- monoclinic TeSe(100) surface (No. 5), 22.3 Å film: PBEsol surface energy 0.51 J m⁻²
- rhombohedral Al$_{2}$Cu$_{3}$Ni$_{3}$(11$\bar{2}$0) surface (No. 166), 6.1 Å film: r2SCAN+rVV10 (remark: doubtful: it includes the strain energy of another functional's geometry) surface energy 2.11 J m⁻²
- anti-CdI2-type Ti$_{2}$O(10$\bar{1}$0) surface, 10.3 Å film: MACE-MPA-0 (machine-learned potential) surface energy 2.07 J m⁻²
- tetragonal AlCo$_{2}$Ta(110) surface (No. 123), 9.8 Å film: PBEsol surface energy 2.62 J m⁻²
- L10 NiCo(110) surface, 8.6 Å film: LDA (remark: doubtful: it includes the strain energy of another functional's geometry) surface energy 3.05 J m⁻²
- Rh(111) surface, 10.9 Å film: PBE surface energy 2.00 J m⁻²
- ZnO(10$\bar{1}$0) surface, 5.6 Å film: PBE surface energy 1.01 J m⁻²
- orthorhombic Pd$_{2}$GeSi(100) surface (No. 31), 3.5 Å film: PBEsol surface energy 1.32 J m⁻²